C₄H₄Cl₄O₃ (space group P2₁/c, monoclinic) by r2SCAN+rVV10 → density-of-states mass of conduction electrons 24 m_e, effective density of states for electrons at room temperature 3e+21 cm⁻³, CB1–CB2 separation 0.00 eV, mh 21 m_e, valence band DOS mass 19 m_e, effective DOS Nv (T = 300 K) 2e+21 cm⁻³